DFT results

crystal; case; theory; remark; E_f at the electrode Fermi level, relative to fcc Al and hcp Hf [eV]
Hf site occupied by Al in a stack of amorphous HfO₂ between two TiN(001) contacts; N = 8.6×10¹³ cm⁻², a-HfO₂ site coordinated to 6 O, 5.2 Å from the electrode's outermost plane at interface 1; LAK; "one site in one model; not checked against measurements"; 0.26